Simulation summary

tetragonal V3PdCu3Mg (P4mm, tetragonal), (001) plane strained biaxially by -2.4%; DFT (PBEsol); lattice parameter a 3.675 Å; cell parameter along the c axis 7.700 Å; calculated density 7.569 g/cm3; mean nearest-neighbour distance 2.574 Å; minimum first-shell distance around Mg 2.576 Å; maximum distance from Mg to its first-shell neighbors 2.807 Å